Calculated properties

TiB2 (titanium diboride) in P6/mmm, No. 191, bound F–vacancy pair, with the vacancy on the Ti site,, F next to 1 B
functional: r2SCAN
F vibrational energy ħω (lowest of three modes, frozen host lattice): 43 meV
F LVM energy (middle of 3 modes, fixed host): 46 meV
highest of the three localised-mode energies of fluorine (frozen host): 57 meV

3C-gallium(III) phosphide, Au_Ga defect, charge -1, spin 1/2, about Cs symmetry, nucleus: Ga with 4 P at 2.35 to 2.38 Å, 5.87 Å from the atom with the most spin, mean of 2 alike
functional: r2SCAN on HSE06 geometries
spin-up minus spin-down electron count in the atom's Voronoi cell: 0.018 electrons

low-density non-crystalline InGaZnO4 (mass density 5.24 g/cm³), Ga atom (with a share of the trapped electrons; neighbours O at 1.86, 1.93 and 1.93 Å; nearest metal Ga at 2.55 Å; 1.32 Å from the defect) at an O vacancy (charge 0; the missing O was bonded to 2 Ga and 1 Zn; nearest metals Ga at 1.3 Å, Ga at 1.5 Å, Zn at 3.1 Å, Ga at 3.9 Å and In at 3.9 Å)
functional: r2SCAN
remark: not checked against measurements; a learned potential made the glass; with the core hole its sign may differ
initial-state chemical shift of the Ga 1s binding energy from its mean in the defect-free film: 0.00 eV
ΔE_B(Ga 1s, initial state) with respect to the same site in the defect-free cell: 0.14 eV

reaction Ir(MeCp)(cod)* → Ir(cyclo[CCH2CH2CHCHCH2CH2CH])(MeCp)* + H* on Ir(211) precovered with 7.7 O per nm², 1.82 nm² cell, cod: 1,5-cyclooctadiene
functional: harmonic transition-state theory on rev-vdW-DF2
remark: this method missed its lab check on clean surfaces' barriers; may be too fast, as any rise to the separated fragments isn't counted
log₁₀ of the reaction probability per gas-surface collision at 300 °C, without blocking by the layer: -5.0

CH3CH(CH3)OH* → CH3C(CH3)OH* + H* on Mo(110) precovered with 10.7 O/nm², 1.12 nm² cell
functional: r2SCAN+rVV10//rev-vdW-DF2
remark: the same calculation in rev-vdW-DF2 missed its lab check on clean surfaces' barriers; the layer has a lower arrangement that the search missed
activation energy (E_a) relative to the adsorbed reactant state: 1.43 eV
transition-state energy relative to that on the clean surface, both referenced to the gas phase: 0.19 eV

interstitial hydrogen in amorphous indium tin oxide (In:Sn = 9:1), 153-atom sample no. 1
functional: HSE06 + transition-state theory with r2SCAN prefactors
remark: a learned potential made the glass; the activation energy is too high, to judge by measurements on In-Ga-Zn oxides
activation energy of the defect's diffusivity at charge +1, 100 to 400 °C: 1.29 eV
lg(D_0 / cm² s⁻¹), charge state +1, Arrhenius fit over 100–400 °C: -0.9

4H-silicon carbide, C_Si-C_i complex, 4H polytype, charge -1, spin 1/2, on the quasi-cubic site of Si, about Cs symmetry, nucleus: C with 1 C at 1.54 Å and 3 Si at 1.88 to 1.99 Å, 1.54 Å from the atom with the most spin
functional: HSE06
¹³C isotropic hyperfine parameter a_iso: -20.6 MHz
axial component b of the carbon-13 hyperfine tensor (A∥ = a + 2b): 2.23 MHz
spin-up minus spin-down electron count in the atom's Voronoi cell: 0.021 electrons
s-orbital spin population in the atom's PAW sphere: -0.003 electrons
local p-channel spin population (PAW-sphere projection): -0.006 electrons

β-Si3N4(0001) with 6.0 NH2 and 6.0 NH per nm², etch step (*N)2(*NH)Si(CF3) + HCl(g) → (*N)2(*NH)SiCl + CHF3(g) (HCl replacing CF3), 1.50 nm² cell
functional: transition-state theory on HSE06-D3(BJ)//r2SCAN+rVV10 with a CCSD(T) cluster correction
remark: r2SCAN+rVV10 missed its lab check on barriers; a higher saddle may lie on the way; a proton is already shared or passed in the adsorbed state
log₁₀[k(25 °C)/s⁻¹] for reaction from the adsorbed complex: -39.8
log₁₀[k(250 °C)/s⁻¹] for reaction from the adsorbed complex: -16.7
log₁₀[k(600 °C)/s⁻¹] for reaction from the adsorbed complex: -4.3

beta-gallium(III) oxide, Mg_Ga-Ga_i complex, charge +1, spin 1/2, on the Ga site with 6 O at a mean 2.00 Å, about C1 symmetry, nucleus: O with 4 Ga at 1.91 to 2.19 Å, 2.92 Å from the atom with the most spin
functional: r2SCAN on HSE06 geometries
remark: this charge is never the stable one; in a test radical the isotropic part was over 25% off the all-electron value
isotropic ¹⁷O hyperfine constant A_iso: -79.0 MHz
electron–nuclear dipolar coupling constant T for ¹⁷O (A∥ = A_iso + 2T): -9.39 MHz

Al(CH3CH(CH2)CH3)3I adsorbed on Al/Cu-terminated θ-CuAl2(101)
functional: RPBE//rev-vdW-DF2
remark: the same calculation in rev-vdW-DF2 missed its lab check
reaction energy to form it from solid aluminum and gaseous CH4, HI and H2: 8.87 eV

hafnium on the aluminum site near the interface of a-HfO2 on a-Al2O3, 1.1 Å into the amorphous Al2O3 from interface 1, at a site bonded to 5 O, Fermi level at the VBM of amorphous HfO2, against hcp Hf and fcc Al
functional: r2SCAN
remark: one site in one model; not checked against measurements
ΔH_f (q = +1): -3.66 eV
ΔH_f (q = 0): 0.73 eV

OSG (SiCOH) with one methyl group per Si atom (modeled as Si22C22O33H66), reaction Si-CH3 + CH3OH → Si-OCH3 + CH4 of one molecule with one Si-CH3 bond, at one 1.84 Å bond picked as typical, with the attacked Si bonded to 3 O and 1 C, and the leaving C to 3 H and 1 Si at angles of 110°, 111° and 113° to the bond, in the product
functional: r2SCAN+rVV10
remark: the glass is a bond-switching model
Si–O distance (attacked atom to the molecule's O): 1.62 angstrom

α-cristobalite SiO2(101) surface with 4.9 single silanol groups per nm², N atom (in C2H7Cl2HfN2; bonded to H, N and Hf) of the adsorbed product of the step O-HfCl3* + Me2NNH2 → O-HfCl2(NHNMe2)* + HCl (earlier: HfCl4 binds at O-H and loses Cl as HCl), coverage 0.61 per nm²
functional: PBEsol ΔSCF on r2SCAN+rVV10 geometries
remark: not checked against measurements; the product may have lower forms
core-level N 1s binding-energy shift (relative to N bonded to 2 H and N in gaseous Me2NNH2): -1.39 eV

intermediate in the gas-phase exchange of ligands between RhF6 and Zn(C2H5)2 to give Rh(C2H5)F5 and Zn(C2H5)F, quartet, whose only reacting bonds are the old Zn-C and the new Zn-F
functional: ωB97X-D3(BJ)
entropy difference ΔS vs. free reactants (298 K, 1 bar): -104.5 J/(mol K)
F–Zn bond length for the shorter additional bond between the two reactants: 2.00 angstrom
Mayer bond order of the shorter additional F-Zn bond between the two reactants: 0.31
fluorine–zinc interatomic distance (longer additional reactant–reactant bond): 2.09 angstrom
bond order (Mayer) of the longer extra fluorine–zinc bond joining the two reactants: 0.23
Hirshfeld fragment charge (first reactant): -0.80 e

B-niobium(V) oxide, Cd_Nb defect, with the pure elements as reservoirs
functional: HSE06
remark: a hybrid suits this metal reservoir poorly; not checked against measurements
defect formation energy with E_F halfway between the VBM and CBM: 8.85 eV
favored charge state for the Fermi level at the gap center: -3 e
formation energy at the VBM for charge state +3: 6.66 eV
formation energy at the VBM for charge state +2: 7.46 eV
formation energy at the VBM for charge state +1: 8.68 eV
formation energy at the VBM for charge state -3: 14.97 eV

Si dangling-bond defect of the N_2O≡Si type near the interface of Si4O5N2 on Si(001), 1.9 Å into the amorphous Si4O5N2 from interface 1, total charge 0, reaction: Si-Cl + H2O → Si-OH + HCl
functional: r2SCAN
remark: one path at one site in one model; not checked against measurements
ΔE = E_final − E_initial: -0.39 eV

W(NtBu)2(NMe2)2 adsorbed on bare GaAs(110), coverage 0.55 per nm², intact
functional: r2SCAN+rVV10
shortest N-Ga bond length between adsorbate and surface: 2.11 angstrom
largest change in W-N bond length on adsorption: 0.154 angstrom
largest change in C-N bond length on adsorption: 0.034 angstrom

Mn substituting for Si at the tetragonal WSi2(110)/Ti-terminated TiN(111) coincidence interface, most stable site, one solute atom per 0.71 nm², matched at 4:9 surface cells, rotated by 0.2°, TiN strained by 1.2% and 0.4%
functional: r2SCAN
remark: an idealized interface, with no sites tried inside the TiN
solute-to-nearest-Si distance for the Mn solute: 2.53 angstrom
solute-to-nearest-W distance for the Mn solute: 2.65 angstrom
solute-to-nearest-Ti distance for the Mn solute: 2.70 angstrom
Bader charge on the Mn solute atom: 0.18 e
Hirshfeld magnetic moment on the Mn solute atom: 3.30 μB
Voronoi cell volume of the Mn solute: 14.4 Å3

Si(110) (rest of the surface covered with H), reaction Br* + H* → HBr(g) (recombinative desorption) at two top atoms that face each other across a trough (Si-Br and Ge-H), 1.25 nm² cell
functional: HSE06-D3(BJ)//r2SCAN+rVV10
remark: its k-points omit Γ, so the gap may be too wide
calculated thin-slab E_g including surface states prior to reaction: 2.50 eV
position of the slab's highest filled level on the vacuum scale prior to the reaction step: -5.70 eV
slab LUMO energy relative to vacuum before the reaction step: -3.20 eV
calculated E_gap (thin slab, incl. surface states, after reaction, any gas product removed): 1.42 eV
ε_HOMO of the product slab relative to the vacuum level after removal of any volatile product: -5.23 eV
vacuum-referenced LUMO level of the slab after the step and desorption of any gaseous product: -3.81 eV

a-InGaO (In:Ga = 1:1), O atom (bonded to 2 In and 1 Ga at 1.86 to 2.16 Å), defect-free, quenched sample 8
functional: LAK on r2SCAN geometries
remark: such values missed their lab check; a learned potential made the glass
¹⁷O C_Q: 4.26 MHz

wurtzite zinc(II) oxide in P63mc, No. 186, Na_Zn-V_O complex, net spin 0 μB at charge +1 and 1 μB at charge 0
functional: HSE06
remark: one charge is never the lowest (negative U); such energies were too low in their lab check
E_abs for electron photoemission to the conduction band from q = 0 (vertical): 1.43 eV
vertical emission energy for radiative hole capture at charge state 0: 1.12 eV

added oxygen atom in amorphous Ru80P20, in one cell, at the highest saddle of the easiest endless path, with nearby atoms Ru 1.95, Ru 2.00, Ru 2.03, Ru 2.06 Å away, without zero-point energy
functional: r2SCAN
remark: not checked against measurements; a most stable site has a host atom moved to another place, and a lower one may have been missed; for H in metallic glasses such barriers are mostly above the measured ones; a learned potential made the glass
diffusion barrier: 1.58 eV

ZrSi2 in Cmcm, Au migration by the vacancy mechanism, on Zr's site, paired with a vacancy of Zr, axes c < a < b
functional: PBEsol on r2SCAN geometries
remark: not checked against measurements; activation energies built on it missed their lab check
diffusion barrier along [100]: 3.73 eV
energy of the highest solute–vacancy exchange transition state above the lowest-energy solute–vacancy pair: 3.73 eV

a 2-atom Nb cluster on bare α-Al2O3(0001), lowest form found, unreacted with the surface
functional: rev-vdW-DF2
remark: the same calculation in r2SCAN+rVV10 missed its lab check
E_b/n relative to isolated adatoms (positive = attractive): 0.88 eV
energy to remove one atom from the cluster as an isolated adatom: 1.76 eV
excess energy per atom relative to the bulk metal: 3.02 eV